{"compound": "(010)-oriented orthorhombic HfTiSi₄ surface", "space_group": "Amm2", "system": "5.4 Å thick layer", "method": "DFT (LDA)", "electron work function [eV]": 4.46}
{"compound": "rhombohedral In₂CS", "space_group": "R3m", "method": "PBE0", "calculated lowest direct bandgap [eV]": 0.880}
{"compound": "(100)-oriented tetragonal KCdSb surface", "space_group": "P4/nmm", "system": "14.4 Å thick layer", "method": "DFT (r2SCAN)", "electron affinity [eV]": 2.67}
{"compound": "trigonal TiSi₃C₄", "space_group": "P3m1", "system": "point defect In_Si (site 1 of 3), 1/12 substitution", "method": "DFT (LDA)", "calculated widest band gap in the vicinity of the Fermi level [eV]": 0.444, "calculated HOMO-LUMO gap [eV]": 0.000}
{"compound": "MoOs", "space_group": "P-6m2", "method": "PET-OMAD-S (machine-learned potential)", "volume [A^3/atom]": 14.6}
{"compound": "hexagonal SnC", "space_group": "P6₃mc", "system": "point defect B_C (site 2 of 3), 1/24 substitution", "method": "DFT-PBEsol", "remark": "doubtful", "net magnetic moment of the simulation cell (spin only) [μB]": 0.333, "max. atomic spin moment m_s [μB]": 0.054}
{"compound": "tetragonal Si₈C₅Ge₃", "space_group": "P4̄", "system": "point defect As_C (site 4 of 4), 1/10 substitution", "method": "DFT-PBE", "remark": "doubtful: it includes the strain energy of another functional's geometry", "substitution energy E_sub [eV]": -0.62}
{"compound": "Hf2Zr3O10", "space_group": "I4/mmm", "system": "N substituting for O (site 3 of 3), 10% N", "method": "WC", "remark": "doubtful: the moment doesn't fit the electron count, so bands are partly filled on this k-mesh", "calculated widest band gap in the vicinity of the Fermi level [eV]": 2.229, "calculated HOMO-LUMO gap [eV]": 0.000}
{"compound": "zircon-type LuPO4", "space_group": "I41/amd", "system": "(110) surface, 7.2 Å film", "method": "PET-OMat-S (machine-learned potential)", "surface energy σ [J/m^2]": 0.91}
{"compound": "Ba2PtH6", "space_group": "Cmce", "system": "(110) surface, 5.4 Å film", "method": "DFT-PBE", "ionization potential (IP) [eV]": 3.68}
{"compound": "(112̄0)-oriented ferroelectric LiNbO₃ surface", "system": "5.2 Å thick layer", "method": "HSE06@PBE", "calculated lowest direct bandgap [eV]": 5.466, "experiment": "bulk LiNbO3 (R3c): smallest direct gap = 3.9 eV (single crystal, 298 K, direct transition)"}
{"compound": "GaAl2P2As", "space_group": "Imm2", "system": "(010) surface, 3.9 Å film", "method": "DFT (r2SCAN)", "ionization potential (IP) [eV]": 5.87}
{"compound": "SnSi2", "space_group": "P3m1", "system": "(11-20) surface, 4.1 Å film, hydrogen-capped", "method": "DFT-PBEsol", "surface formation energy with respect to the bulk and H₂ molecules [J/m^2]": 0.192}
{"compound": "(101)-oriented tetragonal RbAu₄In₂ surface", "space_group": "I4/mcm", "system": "15.1 Å thick layer", "method": "DFT-PBEsol", "electron work function [eV]": 3.51}
{"compound": "Si2CGe", "space_group": "P3m1", "system": "neutral O interstitial, 32-atom cell", "method": "DFT-PBE", "maximum host-atom displacement Δr_max [angstrom]": 0.521}
{"compound": "rhombohedral Al₂TeSe", "space_group": "R3m", "method": "PET-OMat-S+D3(BJ) (machine-learned potential)", "volume [A^3/atom]": 27.4}
{"compound": "orthorhombic FePI", "space_group": "Pmn2₁", "method": "DFT-PBEsol", "length of lattice vector a [angstrom]": 3.540, "lattice parameter b [angstrom]": 5.046, "lattice parameter c [angstrom]": 5.833}
{"compound": "rhombohedral InAlGa₂O₆", "space_group": "R3", "method": "DFT (LDA)", "remark": "doubtful: it includes the strain energy of another functional's geometry", "ΔE_f [eV per atom]": -2.36}
{"compound": "(112̄0)-oriented rhombohedral Cd₂Zn₃S₅ surface", "space_group": "R3m", "system": "7.8 Å thick layer", "method": "PBEsol+D3(BJ)", "ionization potential (IP) [eV]": 6.26}
{"compound": "ZrTiS2Se2", "space_group": "P3m1", "system": "I substituting for Se (next to 3 Zr), under -3% of biaxial strain in the (0001) plane, 1 in 8", "method": "PBE+D3(BJ)", "calculated HOMO-LUMO gap [eV]": 0.000}
{"compound": "ZrN", "space_group": "P63/mmc", "system": "neutral Zr vacancy, under +1.5% of biaxial strain in the (0001) plane, 36-atom cell", "method": "rSCAN", "density of electronic states g(E) within roughly 0.4 eV on either side of the Fermi level [states/eV per atom]": 0.257}
{"compound": "(110)-oriented tetragonal CsKF₂ surface", "space_group": "P4/mmm", "system": "8.6 Å thick layer", "method": "WC", "calculated E_g [eV]": 4.74}
{"compound": "(001)-oriented orthorhombic W₂MoSi₆ surface", "space_group": "C222", "system": "13.2 Å thick layer", "method": "DFT-PBE", "electron work function [eV]": 4.40}
{"compound": "Ge2Sn", "space_group": "P-3m1", "system": "(11-20) surface, 4.2 Å film, hydrogen-capped", "method": "DFT (r2SCAN)", "calculated lowest direct bandgap [eV]": 2.230}
{"compound": "monoclinic Sn₃Ge₇", "space_group": "Cm", "system": "point defect Ge_Sn× (site 1 of 3), periodic cell with 30 atoms", "method": "DFT (LDA)", "density of electronic states g(E) within roughly 0.4 eV on either side of the Fermi level [states/eV per atom]": 0.100}
{"compound": "PbFCl-type SrFCl", "system": "point defect K_Sr, 1/8 substitution", "method": "DFT-PBE", "net magnetic moment of the simulation cell (spin only) [μB]": 1, "max. atomic spin moment m_s [μB]": 0.125}
{"compound": "GaAlAsBi", "space_group": "R3m", "system": "(11-20) surface, 6.5 Å film", "method": "DFT (LDA)", "remark": "doubtful: it includes the strain energy of another functional's geometry", "surface energy σ [J/m^2]": 0.59}
{"compound": "(112̄0)-oriented hexagonal Cu₂TeSe surface", "space_group": "P6̄m2", "system": "4.1 Å thick layer", "method": "DFT-PBEsol", "calculated E_g [eV]": 0.00}
{"compound": "tetragonal MnAu₂", "space_group": "I4/mmm", "system": "point defect Ag_Au, 1/18 substitution", "method": "DFT-PBEsol", "density of electronic states g(E) within roughly 0.4 eV on either side of the Fermi level [states/eV per atom]": 0.361, "degree of spin polarisation around E_F [%]": -7.08, "net magnetic moment of the simulation cell (spin only) [μB]": 35.81, "max. atomic spin moment m_s [μB]": 3.833}
{"compound": "(110)-oriented cubic Ni₂GaAl surface", "space_group": "Fm3̄m", "system": "8.1 Å thick layer", "method": "WC", "electron work function [eV]": 4.68}
{"compound": "monoclinic SnGeBi₄Te₈", "space_group": "Cm", "system": "two-dimensional (2D) nanosheet, 1L nanosheet", "method": "HSE06@PBE", "remark": "doubtful", "ionization potential (IP) [eV]": 5.28}
{"compound": "chalcopyrite CdGeAs2", "space_group": "I-42d", "system": "neutral Ge-on-As antisite, 32-atom cell, from the pure elements", "method": "DFT-PBEsol", "E_f [eV]": 0.89}